Calculated properties

We ran DFT (PBE) on Y2Fe5Ni5 [Amm2] ((001)-plane biaxial strain: +2%) (remark: doubtful) and found that its strain energy is 7.761 meV per atom. We ran DFT (r2SCAN) on Cs2RbBiF6 [Fm-3m] (+1.6% biaxial strain in the (001) plane, other dimensions held) and found that its strain energy is 2.010 meV per atom and its mean in-plane stress σ_∥ (positive = tensile) is 1.164 GPa. When TiTaN2 [P3m1] ((0001)-plane biaxial strain: +2.4%) is calculated with PET-MAD-S 1.6 (machine-learned potential), the strain energy is 12.61 meV per atom and the mean in-plane stress σ_∥ (positive = tensile) is 6.431 GPa. We ran DFT (PBEsol) on Pb2HfRuO6 [I4/m] (-2.4% biaxial strain in the (110) plane) (remark: doubtful) and found that its strain energy is 20.85 meV per atom. We ran DFT (PBE) on cubic potassium silicofluoride [Fm-3m] (biaxially strained by +3% in the (001) plane, cell otherwise fixed) and found that its strain energy is 3.580 meV per atom and its mean in-plane stress σ_∥ (positive = tensile) is 1.121 GPa. When ordered InP0.75As0.25 [R3m] ((0001)-plane biaxial strain: -2%) is calculated with DFT (PBEsol), the strain energy is 9.009 meV per atom and the mean in-plane stress σ_∥ (positive = tensile) is -2.814 GPa. When YSc2InN4 [I-4m2] (-3% uniaxial strain along [110]) is calculated with PET-OMat-S (machine-learned potential), the strain energy is 10.71 meV per atom and the uniaxial normal stress (compression negative) is -9.251 GPa. When Sr2HfRuO6 [I4/m] (+1% biaxial strain in the (100) plane) is calculated with SevenNet-0 (machine-learned potential), the strain energy is 2.069 meV per atom and the mean in-plane stress σ_∥ (positive = tensile) is 2.487 GPa. When HfZrTi2O8 [Pmm2] (+3.6% uniaxial strain along [001], other dimensions held) is calculated with MACE-MPA-0+D3(BJ) (machine-learned potential), the strain energy is 10.28 meV per atom and the uniaxial normal stress (compression negative) is 6.965 GPa. When BePdF6 [R-3] (-3.6% biaxial strain in the (0001) plane, other dimensions held) is calculated with SevenNet-l3i5 (machine-learned potential), the strain energy is 9.687 meV per atom and the mean in-plane stress σ_∥ (positive = tensile) is -4.498 GPa. We ran PET-OMat-S+D3(BJ) (machine-learned potential) on ZrTiO4 [I-4m2] (+1% biaxial strain in the (001) plane) and found that its strain energy is 2.172 meV per atom and its mean in-plane stress σ_∥ (positive = tensile) is 2.686 GPa. We ran MACE-MPA-0 (machine-learned potential) on MnFe2Ga [I4/mmm] ((001)-plane biaxial strain: +0.75%) and found that its strain energy is 0.316 meV per atom and its mean in-plane stress σ_∥ (positive = tensile) is 0.594 GPa. We ran DFT (PBEsol) on MgZnO2 [P3m1] (+3% uniaxial strain along [0001]) and found that its strain energy is 3.882 meV per atom and its uniaxial normal stress (compression negative) is 3.834 GPa. When CdHfAs2O8 [I-4m2] ((001)-plane biaxial strain: -1.6%) is calculated with CHGNet 0.3.0 (machine-learned potential), the strain energy is 3.358 meV per atom and the mean in-plane stress σ_∥ (positive = tensile) is -2.923 GPa. We ran DFT (PBE) on rock salt lead(II) telluride ((110)-plane biaxial strain: -1.5%) and found that its strain energy is 4.020 meV per atom and its mean in-plane stress σ_∥ (positive = tensile) is -1.234 GPa. We ran DFT (r2SCAN) on ordered Mg0.25Zn0.75O [P3m1] (biaxially strained by +1% in the (0001) plane, cell otherwise fixed) and found that its strain energy is 2.381 meV per atom and its mean in-plane stress σ_∥ (positive = tensile) is 3.243 GPa. When ordered Cd0.75Zn0.25Se [P3m1] (uniaxial strain ε = +3% along [11-20]) is calculated with PET-MAD-S 1.6 (machine-learned potential), the strain energy is 3.508 meV per atom and the uniaxial normal stress (compression negative) is 1.369 GPa. We ran DFT (PBEsol) on rhombohedral AgBiSe2 [R-3m] (-1.2% biaxial strain in the (11-20) plane) and found that its strain energy is 2.074 meV per atom and its mean in-plane stress σ_∥ (positive = tensile) is -1.156 GPa. When Sn3S2Se [P-3m1] (uniaxial strain ε = -0.5% along [11-20]) is calculated with DFT (r2SCAN), the strain energy is 0.132 meV per atom and the uniaxial normal stress (compression negative) is -0.327 GPa. We ran DFT (PBE) on Ag2PbSnSe4 [I-4] (+2.25% shear strain between [110] and [001]) and found that its strain energy is 0.012 meV per atom and its shear stress σ_s is 0.008 GPa. When orthorhombic tridymite (silicon dioxide) [C222_1] (uniaxial strain ε = +1.5% along [100]) is calculated with DFT (PBE), the strain energy is 0.384 meV per atom and the uniaxial normal stress (compression negative) is 0.821 GPa. We ran PET-OMAD-S (machine-learned potential) on cubic CsPbF3 [Pm-3m] (+1.5% biaxial strain in the (001) plane) and found that its strain energy is 2.950 meV per atom and its mean in-plane stress σ_∥ (positive = tensile) is 1.362 GPa. We ran GFN1-xTB (tight binding) on ordered Sn0.25Si0.25Ge0.5 [P-4m2] ((001)-plane biaxial strain: +1%) and found that its strain energy is 1.242 meV per atom and its mean in-plane stress σ_∥ (positive = tensile) is 0.830 GPa. When CLYC (cesium lithium yttrium chloride) (biaxially strained by +1% in the (110) plane, cell otherwise fixed) is calculated with MACE-MPA-0 (machine-learned potential), the strain energy is 0.825 meV per atom and the mean in-plane stress σ_∥ (positive = tensile) is 0.429 GPa. When tetragonal scheelite NaO4I ((001)-plane biaxial strain: -1.5%) is calculated with optB88-vdW, the strain energy is 1.553 meV per atom and the mean in-plane stress σ_∥ (positive = tensile) is -1.140 GPa. When ordered W0.25Mo0.75S2 [Imm2] (biaxially strained by -2.25% in the (010) plane, cell otherwise fixed) is calculated with GFN1-xTB (tight binding) (remark: doubtful: it relaxed to a cell whose proportions differ from the given one's by over 8%), the strain energy is 11.80 meV per atom and the mean in-plane stress σ_∥ (positive = tensile) is -5.001 GPa. We ran MACE-MPA-0+D3(BJ) (machine-learned potential) on Ga2AlP3 [P3m1] (biaxially strained by +2.4% in the (0001) plane, cell otherwise fixed) and found that its strain energy is 15.21 meV per atom and its mean in-plane stress σ_∥ (positive = tensile) is 4.788 GPa. When orthorhombic nickel monosilicide [Pnma] ((001)-plane biaxial strain: +1.6%) is calculated with MACE-MPA-0 (machine-learned potential), the strain energy is 4.623 meV per atom and the mean in-plane stress σ_∥ (positive = tensile) is 3.717 GPa. When CsCl-type rubidium chloride ((110)-plane biaxial strain: +2.4%) is calculated with MACE-MPA-0 (machine-learned potential), the strain energy is 3.016 meV per atom and the mean in-plane stress σ_∥ (positive = tensile) is 0.611 GPa. When CuPt-ordered Ga0.5Al0.5As (biaxially strained by +2% in the (0001) plane, cell otherwise fixed) is calculated with DFT (PBE), the strain energy is 8.813 meV per atom and the mean in-plane stress σ_∥ (positive = tensile) is 2.943 GPa. When YSc2N3 [C2/m] (biaxially strained by +1% in the (100) plane, cell otherwise fixed) is calculated with DFT (PBE), the strain energy is 3.174 meV per atom and the mean in-plane stress σ_∥ (positive = tensile) is 4.374 GPa. When LaAgSTe [P2_1/c] ((010)-plane biaxial strain: +1.6%) is calculated with DFT (PBE), the strain energy is 3.296 meV per atom and the mean in-plane stress σ_∥ (positive = tensile) is 1.289 GPa.